DFT results

AgInSn2 (space group P-6m2), -3% uniaxial strain along [11-20] by LDA (remark: doubtful) -> electronic density of states near the Fermi level (within about 0.2 eV) 0.427 states/eV per atom, strain energy 1.468 meV/atom
Cd2HgF6 (space group P-3m1), -1.5% biaxial strain in the (0001) plane by PBEsol -> hole effective mass m_h* harmonically averaged over directions 2.686 m₀, strain energy 2.182 meV/atom, mean biaxial stress (tension positive) -1.323 GPa